Simulation summary

the gas-phase dissociative electron attachment e⁻ + HfCpBr → HfCp + Br⁻ was studied in CCSD(T)//ωB97X-D3(BJ) (remark: not checked against measurements; a ground state's spin is unsure; spin-contaminated), where its thermodynamic threshold energy at 0 K equals 1.39 eV.
Within ωB97X-D3(BJ), gaseous TaO(OMe)2 (name: dimethoxooxotantalum) is found to have a Ta partial atomic charge (Hirshfeld) of 0.74 e, a Hirshfeld charge of the monatomic O ligand on the Ta center of -0.44 e, a Hirshfeld charge summed over the atoms of a single methoxo ligand of -0.15 e, a Ta Hirshfeld spin population of 0.97, a Hirshfeld spin on the terminal O bound directly to the central Ta of 0.00 and a Hirshfeld spin population on each methoxy ligand of 0.01.
Within DD-RSH-CAM, molybdenum incorporated on the yttrium sublattice (Mo_Y) in trigonal YOF is found to have a dNN(Mo–O) at q = 0 of 2.06 Å, an off-center distance of the Mo dopant, charge state 0 of 0.20 Å, a dNN(Mo–O) at q = -1 of 2.06 Å, an off-center distance of the Mo dopant, charge state -1 of 0.73 Å, a dNN(Mo–O) at q = -2 of 2.07 Å and an off-center distance of the Mo dopant, charge state -2 of 0.94 Å.
Magnéli phase V5O9 (space group P-1, triclinic) was studied in RPBE//rev-vdW-DF2 (remark: not checked against measurements; open d shells are described poorly without a U), where its harmonic-phonon reaction free energy for formation from solid V and O2 gas (200 °C, 1 bar) equals -1.871 eV per atom, its harmonic-phonon reaction free energy for formation from solid V and O2 gas (300 °C, 1 bar) equals -1.810 eV per atom and its harmonic-phonon reaction free energy for formation from solid V and O2 gas (400 °C, 1 bar) equals -1.751 eV per atom.
Within ωB97X-D3(BJ), gaseous GaCl(NMe2) (name: chloro(dimethylamido)gallium) is found to have a Ga–Cl distance of 2.171 Å, a Ga–N distance of 1.824 Å and a Cl–Ga–N angle of 116 degrees.
A Ga atom (with a share of the trapped electrons; neighbours O at 1.84, 1.97 and 2.02 Å; nearest metal Zn at 2.58 Å; 1.48 Å from the defect) at an O vacancy holding one H (charge -1; as H on metal; the missing O was bonded to 1 In and 2 Ga; nearest metals Ga at 1.5 Å, Zn at 1.6 Å, Zn at 2.3 Å, Ga at 2.5 Å and Ga at 3.0 Å) in amorphous form of InGaZnO4 was studied in LAK ΔSCF on r2SCAN geometries (remark: not checked against measurements; a learned potential made the glass; metals trap two of the electrons, and in HSE06 such forms are almost never as stable as charge +1; without the cell's charged background, about 0.2 eV higher per unit of positive charge), where its Ga 2p core-level shift (CLS) from the mean Ga binding energy in the pristine film equals -0.53 eV.
Within DD-RSH-CAM, chlorine incorporated on the fluorine sublattice (Cl_F) in rutile MgF2 (remark: a further charge may be stable; the carriers may be the host's own; a charge may not be stable) is found to have a maximum stable charge state, q_max of 2 e.
Manganese incorporated on the indium sublattice (Mn_In) in bixbyite In2O3 (charge 0, spin 2, on the In site with 6 O at a mean 2.19 Å, about C2 symmetry, nucleus: In with 6 O at 2.13 to 2.28 Å, 3.77 Å from the atom with the most spin, mean of 2 alike) was studied in DD-PBE0 on HSE06 geometries (remark: the isotropic part lacks core polarization), where its ¹¹⁵In isotropic hyperfine constant equals 10.1 MHz and its ¹¹⁵In anisotropic HF coupling A_aniso (A∥ = A_iso + 2A_aniso) equals 0.61 MHz.
Chromium incorporated on the gallium sublattice (Cr_Ga) in CuAu-ordered Ga0.5Al0.5As (space group P-4m2, tetragonal) (ordered alloy) was studied in r2SCAN with HSE06 band edges (remark: this method missed its lab check on levels), where its ZPL energy for hole capture by the -1 charge state equals 1.00 eV, its E_rel (h⁺ capture at q = -1) equals 0.10 eV and its emission linewidth at 300 K for hole capture by the -1 charge state equals 0.17 eV.
the product complex that precedes separation into MoCl4 and SiCl(NH2)3 in the vapor-phase MoCl5 + Si(NH2)3 reaction (triplet; second reactant: a molecular model of a K centre, which is a threefold Si with an unpaired electron; surface modeled: silicon nitride) was studied in ωB97M-V//ωB97X-D3(BJ) (ωB97X-V for some structures) (remark: not checked against measurements), where its 298 K enthalpy referenced to the isolated reactants equals -478.7 kJ mol⁻¹.
An interstitial ruthenium atom (Ru_i) in diamond-cubic Ge (lowest-energy state along the hop path) was studied in r²SCAN (remark: this method missed its lab check), where its relaxation volume ΔV_rel of the 0 charge state equals 8.6 Å^3.
Within r2SCAN+rVV10, wurtzite GaN with Mg on 16.7% of the cation sites and Si on 16.7% of the cation sites ((0001) film at 0% biaxial strain, one quasi-random Ga32Mg8Si8N48 cell) (remark: not checked against measurements) is found to have a static dielectric tensor component ε11 = ε22 at constant strain (3 ∥ c) of 9.47 and a static dielectric constant along c at fixed strain of 10.46.
O-vacancy defect near the interface of an amorphous SiO2 film on amorphous InGaZnO4 (5.9 Å into the amorphous SiO2 from interface 2, total charge 0, reaction: Si-Si + HF → Si-F + H-Si) was studied in HISS (remark: one path at one site in one model; not checked against measurements), where its backward barrier equals 2.24 eV.
Within r2SCAN on r2SCAN+rVV10 geometries, one triplet O2 molecule in amorphous HfSiO4 (at one cell's lowest site, centred 2.92 Å from the nearest atom of the undisturbed glass, closest contact O to O 2.89 Å) (remark: not checked against measurements; a learned potential made the glass; the search can miss sites where the gas takes an electron or reacts) is found to have a ΔE_sol (free gas → dissolved state, negative if exothermic) of -0.09 eV.
Within HSE06 (partly with r2SCAN force constants) + T-matrix and Boltzmann transport, S on As's site in zinc-blende InAs (space group F-43m) (charge +1, no free-carrier scattering, 1e20 defects/cm³) (remark: the same calculation in r2SCAN missed its lab check on dopants that give free carriers) is found to have a lattice thermal conductivity at 300 K with defect scattering from the mass difference only of 25.5 W m⁻¹ K⁻¹.
A gallium–gallium defect pair (Ga_Si–Ga_Si) in c-Si (charge -1, spin 1/2, about D3d symmetry, nucleus: Si with 3 Si at 2.34 to 2.36 Å and 1 Ga at 2.38 Å, 2.38 Å from the atom with the most spin, mean of 6 alike) was studied in r2SCAN on HSE06 geometries, where its N↑ − N↓ in the atom's Voronoi cell equals 0.027 electrons.